* zinc-blende GaP, Cu diffusing interstitially, path: the lowest for long-range travel, charge +1: r2SCAN (remark: not checked against measurements) migration barrier 0.48 eV, activation volume for migration (positive when the barrier increases with pressure) -0.5 Å³, strain derivative of the migration barrier for biaxial strain in the (001) plane (tensile positive) 3 meV/%, minimum strain derivative of the migration barrier over orientations, uniaxial stress along [110] (tensile strain positive) -3 meV/%, upper limit over orientations of the slope of hopping barrier versus tensile strain, uniaxial loading along [110] 7 meV/%
* isolated He⁰–Si⁰ atom pair, lowest-energy state found, ratio of the interatomic potential to the unscreened nuclear repulsion: scalar-relativistic r2SCAN (remark: not checked against measurements) interatomic screening function at 2 Å separation 0.00120, interatomic screening function at 2.2 Å separation 0.000694, interatomic screening function at 2.4 Å separation 0.000378, interatomic screening function at 2.6 Å separation 0.000197
* P21/c ZrO2 with 25% of the cations replaced by Sn, zero stress, one Zr24Sn8O64 special quasirandom structure (SQS): LDA (remark: not checked against measurements) one third of the trace of the optical dielectric tensor 5.17
* the gas-phase dissociative electron attachment e⁻ + CH2=C=O → CHCO + H⁻, parent molecule: ketene: B2GP-PLYP-D3(BJ)//ωB97X-D3(BJ) (remark: not checked against measurements) thermochemical threshold E_th(0 K) 3.94 eV
* pyrrole adsorbed on bare monoclinic WO3(001), molecular adsorption, coverage 0.92 nm⁻²: r2SCAN+rVV10 d_min(C_ads-W_surf) 2.84 Å, N-H(ads)···O hydrogen bond length (shortest, H···O) 2.09 Å, largest Δd(C-C) on adsorption 0.018 Å, largest change in C–N bond distance upon adsorption -0.017 Å
* fifth intermediate in the aqueous cleavage of the Si-N bond of Si(NHSiH3)2(OH)-NHSiH3 (a cluster model of silicon nitride) by HF with H3PO4, 3 further explicit waters, etchant at 1 mol/L, its parts already together, associative path; at this point: adduct: ωB97M-V/SMD//B3LYP-D4 Si(central)–N(leaving) Wiberg index 0.82, intrinsic atomic orbital partial charge on the central silicon atom 1.81 e, q_IAO(leaving N) -1.17 e, Wiberg bond index of the newly formed Si–F bond 0.49
* 5-layer stack of MoS2 in AbA BcB CbC BcB AbA stacking, stacking sequence read from the bottom up, capital letters denote anions: HSE06 on r2SCAN+rVV10 geometries (remark: not checked against measurements) average electrostatic potential at the atoms of layer 2 relative to those of layer 1 (layers numbered from the bottom) -43.8 mV, average electrostatic potential at the atoms of layer 3 relative to those of layer 2 (layers numbered from the bottom) -0.9 mV, average electrostatic potential at the atoms of layer 4 relative to those of layer 3 (layers numbered from the bottom) 0.9 mV, average electrostatic potential at the atoms of layer 5 relative to those of layer 4 (layers numbered from the bottom) 43.8 mV
* C2H2(a) → CHC(a) + H(a) on the W(110) facet: rev-vdW-DF2 (remark: this method missed its lab check) activation energy (E_a) relative to the adsorbed reactant state 1.15 eV, E_a,app (from the gas-phase reactant) -3.38 eV
* cyclo[C(CHCH3)CHCHCHCH] adsorbate on the Si-terminated IrSi(011) facet (axes b < a < c): detailed balance with unit sticking on r2SCAN+rVV10//rev-vdW-DF2 (remark: the same calculation in rev-vdW-DF2 missed its lab check on binding energies) log10(k_des/s⁻¹) at 200 °C -8.4, log10(k_des/s⁻¹) at 300 °C -3.6, log10(k_des/s⁻¹) at 400 °C -0.3
* O-site F dopant in amorphous InGaZnO (In/Ga/Zn = 2/1/2), parent site O, CN = 4: Ga (1.90 Å), Zn (2.05, 2.05, 2.05 Å): HISS (remark: a learned potential made the glass; not checked against measurements; one site in one model; includes a lasting rearrangement of the glass) (1+/1−) transition level below the conduction band -0.97 eV
* Rh(111) at zero adsorbate coverage, removal of one surface atom as Rh(g), A = 0.75 nm² per surface cell: RPBE//r2SCAN+rVV10 (remark: not checked against measurements; an upper bound; its electronic state is in doubt; r2SCAN+rVV10's magnetism here may be an artefact) lowest-energy removal cost among the sites examined, any ligands taken off the surface 6.11 eV
* La5Pb3P (P63/mcm), r2SCAN structure: r2SCAN (remark: its Fermi surface is small, so slight doping could change this greatly) ⟨v_F⟩ 2.02 ×10⁵ m/s
* an isolated pair of neutral He and In atoms, lowest electronic state found: scalar-relativistic r2SCAN energy spacing of the two most stable electronic configurations identified at an interatomic distance of 0.5 Å 0.19 eV, energy spacing of the two most stable electronic configurations identified at an interatomic distance of 0.6 Å 0.13 eV, energy spacing of the two most stable electronic configurations identified at an interatomic distance of 0.7 Å 0.13 eV, energy spacing of the two most stable electronic configurations identified at an interatomic distance of 0.8 Å 0.53 eV, energy spacing of the two most stable electronic configurations identified at an interatomic distance of 0.9 Å 0.96 eV, energy spacing of the two most stable electronic configurations identified at an interatomic distance of 2.2 Å 0.94 eV
* an isolated pair of neutral Si atoms, lowest electronic state found, relative to the separate atoms: scalar-relativistic Hartree-Fock (remark: not checked against measurements) interatomic potential at 0.4 Å 962.1 eV, interatomic potential at 0.45 Å 748.4 eV, interatomic potential at 0.5 Å 556.7 eV, interatomic potential at 0.6 Å 313.8 eV, interatomic potential at 0.7 Å 187.6 eV, interatomic potential at 0.8 Å 118.8 eV
* organosilica glass (SiCOH) with equimolar CH3 and Si (model composition Si22C22O33H66), one Ne atom: r2SCAN+rVV10 (remark: not checked against measurements; the glass is a bond-switching model; in some cells the gas only turns or shifts at the saddle, or what the saddle joins is unconfirmed, or the barrier is only a lower bound for its path, or one of the path's saddles is unconfirmed, so the barrier may be too low) permeation energy barrier ΔE_perm (top of the easiest pathway through the glass, with the free gas as zero), median value for 5 cells 0.13 eV, ZPE-corrected E_a for permeation (energy maximum on the lowest-barrier route through the amorphous solid, relative to the free gaseous permeant, median of 5 cells) 0.14 eV, 5-cell median of the bottleneck energy on the easiest diffusion path through the glass, relative to the most stable site 0.26 eV, ZPVE-corrected diffusion energy barrier (top of the easiest percolation path through the glass, lowest-energy site taken as zero, median over 5 cells) 0.26 eV
* Al (Fm-3m), substitutional Hf (Hf_{Al}): r2SCAN (remark: the same calculation in PBEsol missed its lab check) relaxation volume 7.3 Å³, formation energy sensitivity to equibiaxial tensile strain in the (111) plane, ∂E_form/∂ε -50 meV/%, slope of defect formation energy vs. axial tensile strain, uniaxial stress in the [100] direction -14 meV/%
* hydroxylated monoclinic ZrO2(-111), with 4.5 bridging OH per nm², reaction O-H* + MoO2Cl2 → O-MoO2Cl* + HCl at a full inhibitor layer of trimethoxy(propyl)silane (bound by Si(nPr)(OMe)3 + H* → SiC5H13O2* + CH4O; 2.3 per nm²), 1.33 nm² cell, gas at 10 Pa: transition-state theory on ωB97M-V//r2SCAN+rVV10 (remark: not checked against measurements; no saddle was found; the products lie above the transition state; with estimated vibrations) lg of the reactive collision probability at the surface at 400 °C -7.9
* 4H-SiC, C–O defect pair (C_{Si}–O_{i}), 4H polytype, 0 charge state, Si site with 4 C neighbors at 1.88–1.89 Å and C site with 4 Si neighbors at 1.88–1.90 Å: r2SCAN (remark: such values missed their lab check) C 1s E_B(defective) − E_B(pristine) in the initial-state picture for an atom 3.0 Å from the defect centre -0.04 eV, C 1s E_B(defective) − E_B(pristine) in the initial-state picture for an atom 3.4 Å from the defect centre -0.33 eV, C 1s E_B(defective) − E_B(pristine) in the initial-state picture for an atom 3.5 Å from the defect centre -0.30 eV, C 1s E_B(defective) − E_B(pristine) in the initial-state picture for an atom 3.6 Å from the defect centre 0.09 eV, C 1s E_B(defective) − E_B(pristine) in the initial-state picture for an atom 3.7 Å from the defect centre 0.14 eV, C 1s E_B(defective) − E_B(pristine) in the initial-state picture for an atom 3.9 Å from the defect centre 0.26 eV
* ZB InP, As incorporated on the In sublattice (As_{In}): r2SCAN+rVV10 Q_Bader(As), q = +2 0.32 e, Q_Bader(As), q = +1 0.36 e, Q_Bader(As), q = 0 0.39 e
* Al0.75Sc0.25N in the zinc blende structure with beryllium occupying 6.25% of the cation sites and compensating vacancies at 2.08% of the nitrogen sites, zero stress, one Al33Sc12Be3N47 special quasirandom structure (SQS): r2SCAN+rVV10 mean Al charge state from Bader partitioning, positive for electron loss 2.48 e, mean Sc charge state from Bader partitioning, positive for electron loss 1.85 e, mean Be charge state from Bader partitioning, positive for electron loss 1.71 e, mean N charge state from Bader partitioning, positive for electron loss -2.33 e
* gas-phase reaction Ir(allyl)(chd) + NH3 → Ir(NH2)(chd) + propene, chd: 1,3-cyclohexadiene: r2SCAN-D4//PBE0-D3(BJ) (remark: not checked against measurements; the barrier from the reactants' complex may be much higher) single-step enthalpy barrier at 298 K from separated reactants 43.2 kJ/mol
* Σ51 (551)[1-10] symmetric tilt grain boundary in CsCl-type NiAl: r2SCAN (remark: not checked against measurements; the cut leaves faces that lie above the crystal's plain ones; may depend on the cell's size) separation work 2.79 J m-2
* α-cristobalite SiO2(101) with 4.9 single silanols per nm², Ta atom (in C6H21HfN3O4Ta; bonded to 4 O, and to 2 O of the surface) of the adsorbed product of the step Ta-O-H* + Hf(NMe2)4 → Ta-O-Hf(NMe2)3* + HNMe2 (earlier: TaCl5 binds at O-H and loses Cl as HCl, then H2O replaces the grafted group's Cl with OH, releasing HCl (four times)), coverage 0.61 per nm²: r2SCAN ΔSCF on r2SCAN+rVV10 geometries (remark: not checked against measurements; the product may have lower forms; less sure, as electrons probably drifted into a level that the hole pulls down; less sure for a transition metal in a compound) shift in Ta 4f7/2 core ionisation energy relative to tantalum attached to 5 Cl in TaCl5 gas -2.03 eV, final-state contribution to the Ta 4f7/2 core-level shift relative to Ta bonded to 5 Cl in gas-phase TaCl5 -0.32 eV
* clean RuAl(110), surface Ru atom (bonded to 6 Al and 4 Ru, and to C and S of the adsorbate; 0.2 Å above the adsorbate-free surface's top heavy atom) beside reacted thiophene (rearranged), surface coverage 1.00 nm⁻²: r2SCAN+rVV10 (remark: other products may be lower) distance from Ru to its nearest bonded Al neighbour 2.63 Å, Ru-Al bond length (max) 2.75 Å, minimum bond distance r_min(Ru–Ru) 2.89 Å, maximum Ru–Ru bond length 3.14 Å, d(Ru–C_ads) 2.12 Å, d(Ru–S_ads) 2.33 Å